Simulation summary

Q: What does transition-state theory on r2SCAN+rVV10 give for the reaction O-H* + ZrCl4 → O-ZrCl3* + HCl at a full inhibitor layer of (dimethylamino)trimethylsilane (bound by SiMe3(NMe2) + H* → SiC3H9* + C2H7N; 2.5 per nm²) on amorphous HfO2 with 6.7 OH per nm² (1.19 nm² cell, gas at 10 Pa) (remark: not checked against measurements; one patch of a glass that a learned potential made; with estimated vibrations)?
A: The Arrhenius activation energy of the reaction from the adsorbed state (250 °C) is 0.91 eV, the log10 of the prefactor of the reaction from the adsorbed state in s⁻¹ (250 °C) is 13.1, the log10 of the rate constant of the reaction from the adsorbed state in s⁻¹ (250 °C) is 4.3, the log10 of the reverse rate constant in s⁻¹ (250 °C) is 10.2 and the log10 of the reaction probability per collision (250 °C) is -3.0.